Calculated properties

HSE06 predicts that F on O's site in amorphous In-Ga-Zn oxide (In:Ga:Zn = 1:1:4) (at an O site originally bonded to Ga at 1.84 Å, Zn at 1.99 Å, In at 2.18 Å, Zn at 2.25 Å) (remark: a learned potential made the glass; not checked against measurements; one site in one model) has an energy of reaction of ½F₂ with the oxygen vacancy of charge 0 to give a filled site of charge +1 (Fermi level at the bottom of the conduction band, negative if energetically favourable) of -4.35 eV and an energy of reaction of ½F₂ with the oxygen vacancy of charge +2 to give a filled site of charge +1 (Fermi level at the bottom of the conduction band, negative if energetically favourable) of -4.77 eV.

HSE06 predicts that a single Cl-for-O substitution in an amorphous oxide with cation composition In:Ga:Zn = 1:3:2 (at an O site originally bonded to Ga at 1.89 Å, Zn at 1.99 Å, Zn at 1.99 Å, Zn at 2.00 Å) (remark: a learned potential made the glass; not checked against measurements; one site in one model; includes a lasting rearrangement of the glass) has an energy of reaction of ½Cl₂ with the oxygen vacancy of charge 0 to give a filled site of charge +1 (Fermi level at the bottom of the conduction band, negative if energetically favourable) of -1.82 eV and an energy of reaction of ½Cl₂ with the oxygen vacancy of charge +2 to give a filled site of charge +1 (Fermi level at the bottom of the conduction band, negative if energetically favourable) of -1.37 eV.

HSE06 (relaxed in HSE06) gives the Cl_O defect in a-In-Zn-O (In/Zn = 1/3) (at an O site originally bonded to In at 2.08 Å, In at 2.11 Å, Zn at 2.15 Å, In at 2.35 Å) (remark: a learned potential made the glass; not checked against measurements; one site in one model) an energy of reaction of ½Cl₂ with the oxygen vacancy of charge 0 to give a filled site of charge +1 (Fermi level at the bottom of the conduction band, negative if energetically favourable) of -1.11 eV and an energy of reaction of ½Cl₂ with the oxygen vacancy of charge +2 to give a filled site of charge +1 (Fermi level at the bottom of the conduction band, negative if energetically favourable) of -0.62 eV.

DD-PBE0 gives the Cl_O defect in a-In-Zn-O (In/Zn = 2/1) (at an O site originally bonded to In at 2.11 Å, In at 2.14 Å, In at 2.16 Å, Zn at 2.39 Å) (remark: a learned potential made the glass; not checked against measurements; one site in one model) an energy of reaction of ½Cl₂ with the oxygen vacancy of charge 0 to give a filled site of charge +1 (Fermi level at the bottom of the conduction band, negative if energetically favourable) of -1.99 eV and an energy of reaction of ½Cl₂ with the oxygen vacancy of charge +2 to give a filled site of charge +1 (Fermi level at the bottom of the conduction band, negative if energetically favourable) of -0.59 eV.

DD-PBE0 predicts that fluorine substituting for oxygen in amorphous InGaZnO₄ with a low density of 5.24 g/cm³ (at an O site originally bonded to Zn at 2.02 Å, Zn at 2.04 Å, In at 2.22 Å, In at 2.23 Å) (remark: a learned potential made the glass; not checked against measurements; one site in one model) has an energy of reaction of ½F₂ with the oxygen vacancy of charge 0 to give a filled site of charge +1 (Fermi level at the bottom of the conduction band, negative if energetically favourable) of -4.35 eV and an energy of reaction of ½F₂ with the oxygen vacancy of charge +2 to give a filled site of charge +1 (Fermi level at the bottom of the conduction band, negative if energetically favourable) of -5.61 eV.

DD-PBE0 predicts that the N_O defect in a-Ga-Zn-O (Ga/Zn = 1/5) (at an O site originally bonded to Zn at 1.82 Å, Zn at 2.05 Å, Zn at 2.12 Å, Zn at 2.18 Å) (remark: a learned potential made the glass; not checked against measurements, and a related check on crystals missed; one site in one model) has an energy of reaction of ½N₂ with the oxygen vacancy of charge 0 to give a filled site of charge -1 (Fermi level at the bottom of the conduction band, negative if energetically favourable) of -0.17 eV and an energy of reaction of ½N₂ with the oxygen vacancy of charge +2 to give a filled site of charge -1 (Fermi level at the bottom of the conduction band, negative if energetically favourable) of -1.53 eV.

DD-PBE0 gives the N_O defect in a-In-Ga-O (In/Ga = 1/5) (at an O site originally bonded to Ga at 1.82 Å, Ga at 1.85 Å, In at 2.13 Å) (remark: a learned potential made the glass; not checked against measurements, and a related check on crystals missed; one site in one model) an energy of reaction of ½N₂ with the oxygen vacancy of charge 0 to give a filled site of charge -1 (Fermi level at the bottom of the conduction band, negative if energetically favourable) of -1.08 eV and an energy of reaction of ½N₂ with the oxygen vacancy of charge +2 to give a filled site of charge -1 (Fermi level at the bottom of the conduction band, negative if energetically favourable) of -3.92 eV.

HSE06 gives a single N-for-O substitution in an amorphous oxide with cation composition In:Ga:Zn = 10:1:1 (at an O site originally bonded to In at 2.11 Å, In at 2.18 Å, In at 2.20 Å, In at 2.44 Å) (remark: a learned potential made the glass; not checked against measurements, and a related check on crystals missed; one site in one model) an energy of reaction of ½N₂ with the oxygen vacancy of charge 0 to give a filled site of charge -1 (Fermi level at the bottom of the conduction band, negative if energetically favourable) of 1.04 eV and an energy of reaction of ½N₂ with the oxygen vacancy of charge +2 to give a filled site of charge -1 (Fermi level at the bottom of the conduction band, negative if energetically favourable) of 1.65 eV.

DD-PBE0 gives N on O's site in amorphous Ga-Zn oxide (Ga:Zn = 5:1) (at an O site originally bonded to Ga at 1.80 Å, Ga at 1.83 Å, Zn at 2.03 Å) (remark: a learned potential made the glass; not checked against measurements, and a related check on crystals missed; one site in one model) an energy of reaction of ½N₂ with the oxygen vacancy of charge 0 to give a filled site of charge -1 (Fermi level at the bottom of the conduction band, negative if energetically favourable) of -0.22 eV and an energy of reaction of ½N₂ with the oxygen vacancy of charge +2 to give a filled site of charge -1 (Fermi level at the bottom of the conduction band, negative if energetically favourable) of -3.19 eV.

HISS predicts that a single F-for-O substitution in an amorphous oxide with cation composition In:Ga:Zn = 2:1:3 (at an O site originally bonded to Zn at 1.89 Å, In at 2.05 Å, In at 2.12 Å) (remark: a learned potential made the glass; not checked against measurements; one site in one model) has an energy of reaction of ½F₂ with the oxygen vacancy of charge 0 to give a filled site of charge +1 (Fermi level at the bottom of the conduction band, negative if energetically favourable) of -5.06 eV and an energy of reaction of ½F₂ with the oxygen vacancy of charge +2 to give a filled site of charge +1 (Fermi level at the bottom of the conduction band, negative if energetically favourable) of -5.27 eV.

HISS predicts that a single F-for-O substitution in an amorphous oxide with cation composition In:Ga:Zn = 3:1:1 (at an O site originally bonded to Zn at 2.07 Å, In at 2.12 Å, In at 2.16 Å, In at 2.22 Å) (remark: a learned potential made the glass; not checked against measurements; one site in one model) has an energy of reaction of ½F₂ with the oxygen vacancy of charge 0 to give a filled site of charge +1 (Fermi level at the bottom of the conduction band, negative if energetically favourable) of -4.91 eV and an energy of reaction of ½F₂ with the oxygen vacancy of charge +2 to give a filled site of charge +1 (Fermi level at the bottom of the conduction band, negative if energetically favourable) of -5.54 eV.

r2SCAN predicts that a single F-for-O substitution in an amorphous oxide with cation composition In:Ga:Zn = 4:1:1 (at an O site originally bonded to Ga at 2.00 Å, Zn at 2.07 Å, In at 2.27 Å, In at 2.30 Å) (remark: a learned potential made the glass; not checked against measurements; one site in one model) has an energy of reaction of ½F₂ with the oxygen vacancy of charge +2 to give a filled site of charge +1 (Fermi level at the bottom of the conduction band, negative if energetically favourable) of -3.73 eV.